We ran rVV10 on a sheet of VPt4S3Se7 (Cm) (1 layer) and found that its cleaving energy is 0.49 J/m². We ran mBEEF on a (010) slab of Y2Se3 (yttrium sesquiselenide) (No. 15) (d_slab = 12.0 Å) (remark: doubtful: it includes the strain energy of another functional's geometry) and found that its specific surface energy is 0.40 J/m². When the Ta_Zr defect (8-fold site) in Mn5Si3-type Zr5Si3 (No. 193) (1/20 substitution) is calculated with HSE06 hybrid DFT, the energy of substitution is 0.26 eV. When a (11-20) slab of HgCaO2 (No. 194) (d_slab = 8.9 Å) is calculated with SOGGA, the CBM depth below vacuum is 2.50 eV.